Simulation summary

TiSi2-type RuAl2(101) covered by β-TeO3(01-12) by r2SCAN+rVV10 with HSE06 band edges => barrier height for holes going from TeO3 to RuAl2 -3.43 eV, barrier height for electrons going from RuAl2 to TeO3 -0.876 eV
monolayer WS2 on Sc(0001) by r2SCAN+rVV10 => W_ad (unrelaxed) 1.99 J m⁻², vertical distance between the monolayer and the surface 2.17 Å, contact work function 3.70 eV, vacuum-level shift ΔE_vac upon sheet adsorption 0.789 eV
orthorhombic IrSi(011)/orthorhombic Ag3PSe4(110) by r2SCAN+rVV10 with HSE06 band edges (remark: this method failed a lab check: a barrier's change between two metals on one substrate) => n-type barrier height 0.604 eV, p-type barrier height 0.724 eV
cubic NiAl(110)/cubic GaP(110) by r2SCAN+rVV10 with HSE06 band edges (remark: this method failed a lab check: a barrier's change between two metals on one substrate) => n-type barrier height 0.914 eV, p-type barrier height 1.30 eV
hexagonal Cr2AlC(0001)/cubic ZrO2(111) by r2SCAN+rVV10 with HSE06 band edges (remark: this method failed a lab check: a barrier's change between two metals on one substrate) => n-type barrier height 1.22 eV, p-type barrier height 3.78 eV
In0.4375Ga0.5625Sb/In0.4375Al0.5625Sb on GaSb(001) by HSE06 with spin–orbit coupling => barrier height for electrons going from In0.4375Ga0.5625Sb to In0.4375Al0.5625Sb 0.556 eV, barrier height for holes going from In0.4375Ga0.5625Sb to In0.4375Al0.5625Sb 0.256 eV, theoretical E_g(In0.4375Ga0.5625Sb) 0.326 eV, theoretical E_g(In0.4375Al0.5625Sb) 1.14 eV
cubic PrB6(111)/palmierite-type Ba3P2O8(0001) interface by r2SCAN+rVV10 (remark: this method failed a lab check: work of separation) => work of separation (WoS) 0.648 J m⁻²
TiN(001) on a polar orthorhombic hafnia-type ZrO2(210) substrate by r2SCAN+rVV10 => interface distance d_int 1.97 Å
HfNI/HfNCl bilayer by r2SCAN+rVV10 with HSE06 band edges => barrier height for electrons going from HfNCl to HfNI 0.274 eV
P21/m TaSe3(001) on I-42m NiSi3P4(100) by r2SCAN+rVV10 with HSE06 band edges (remark: this method failed a lab check: a barrier's change between two metals on one substrate) => n-type barrier height 0.555 eV, p-type barrier height 0.358 eV
P4/mmm TiAl(101) on R-3m Ge4As2Te7(0001) by r2SCAN+rVV10 (remark: this method failed a lab check: work of separation) => work of separation (WoS) 1.25 J m⁻²
Ba0.5Pb0.5SnO3/SrSnO3 interface on a (001) BaTiO3 substrate by a dielectric-dependent hybrid with spin–orbit coupling (remark: this method failed a lab check: barrier for electrons) => barrier height for electrons going from Ba0.5Pb0.5SnO3 to SrSnO3 0.501 eV
Rh(110) contact to phosphorene monolayer by r2SCAN+rVV10 with HSE06 band edges (remark: the sheet didn't stay whole; this method failed a lab check: a barrier's change between two contacts, against spectra) => n-type barrier height 0.645 eV, p-type barrier height 0.872 eV
fcc Pt(111)/rhombohedral MgPSe3(0001) by r2SCAN+rVV10 with HSE06 band edges (remark: this method failed a lab check: a barrier's change between two metals on one substrate) => n-type barrier height 1.68 eV, p-type barrier height 1.32 eV
CoSi2 on Ge(001) by r2SCAN with HSE06 band edges => n-type barrier height 0.648 eV, p-type barrier height 0.00491 eV
bcc Mo(110)/orthorhombic Sb2S3(100) interface, lattice match 2 by r2SCAN+rVV10 => minimum atom–atom distance between film and substrate 2.37 Å, interface dipole Δ -0.137 eV